At the r2SCAN+rVV10 level, the band of the antisymmetric C-H stretch of CH3 bonded to N (the higher in wavenumber of 2 such; 6 modes per cell) at the reacting site after the step Hf(NEtMe)4 → Hf(NEtMe)3* + NEtMe* on unpassivated Ge(100) reconstructed into asymmetric dimers with p(2×2) periodicity (1.3 nm² cell) (remark: not checked against measurements; the product may have lower forms) shows a surface-normal component of the infrared intensity per cell of 22 km/mol.